First-principles data

[PW91] stishovite (SiO2) (P42/mnm), (001) surface, 5.4 Å film: electron affinity = 3.8 eV [lab value: SiO2 (amorphous): electron affinity 0.9 eV (298 K)]
[hybrid DFT (HSE06)] CsCl, (001) slab, around 14 angstroms thick, outermost cesium swapped out for silver: calculated band gap = 3.6 eV